When an ordered alloy with Ga on 1 of 8 Al sites in AlN [P63mc] (wurtzite structure, neutral Al7GaN8 cell of symmetry P3m1, in tension along [0001], other stresses relaxed) is calculated with r²SCAN, the transverse strain (along [2-1-10], at 1% tensile strain) is -0.2 %, the transverse strain (along [2-1-10], at 2.5% tensile strain) is -0.4 %, the transverse strain (along [2-1-10], at 5% tensile strain) is -0.8 %, the transverse strain (along [2-1-10], at 7.5% tensile strain) is -1.0 %, the transverse strain (along [2-1-10], at 10% tensile strain) is -1.2 % and the transverse strain (along [2-1-10], at 12.5% tensile strain) is -1.3 %.